Mg6AgGa (space group I4/mmm); SevenNet-0 (machine-learned potential) (remark: without LO-TO splitting); highest optical phonon frequency at Γ: 204 cm^-1
Al4PtCo5La2 (space group #65); PET-OMat-S (machine-learned potential); formation energy: -0.48 eV atom⁻¹
Cd2Si (space group #225); PBEsol (remark: without LO-TO splitting); highest optical phonon frequency at Γ: 191 cm^-1
Mg2SiTe2Se2 (space group Fmm2); SevenNet-0 (machine-learned potential) (remark: doubtful: it relaxed to a cell whose proportions differ from the given one's by over 8%); V/N: 30.2 Å^3/atom
Ga2In4P3As3 (space group #25); PBEsol; formation energy: -0.23 eV atom⁻¹
Ge3SeTe2 (space group #156), +1.2% biaxial strain in the (0001) plane; r²SCAN (remark: without LO-TO splitting); highest optical phonon frequency at Γ: 188 cm^-1
MoHfSe2Te2 (space group #156); rVV10; mean density of states in a window of roughly ±0.2 eV centred on E_F: 0.381 states/eV per atom; isotropic shear modulus μ (Hill approximation): 21.20 GPa; VRH Young's modulus: 52.80 GPa; elastic constant C11: 87.10 GPa; elastic constant C12: 17.14 GPa; elastic constant C13: 18.74 GPa
ordered Mg0.5Hg0.5O (space group #166); MGGAC; electron effective mass m*: 0.46 m0
Zn2HfMg (space group #225); MACE-MPA-0 (machine-learned potential); isotropic aggregate V_P: 4.336 km/s; S-wave velocity of the polycrystalline material: 2.535 km/s; Θ_D (elastic): 324.5 K
ordered Mg0.25Hg0.5Zn0.25Se (space group #111); PBEsol (remark: doubtful: the gap is so narrow that the bands may be inverted); electron effective mass m*: 0.03 m0
PtScLaSi2 (space group #119); PBEsol; mean density of states in a window of roughly ±0.2 eV centred on E_F: 0.318 states/eV per atom; isotropic shear modulus μ (Hill approximation): 59.84 GPa; VRH Young's modulus: 153.6 GPa; elastic constant C11: 188.0 GPa; elastic constant C12: 88.26 GPa; elastic constant C13: 80.17 GPa
RhCo2Al3 (space group P4/mmm); LDA; total magnetic moment per atom: 0.00 μ_B/atom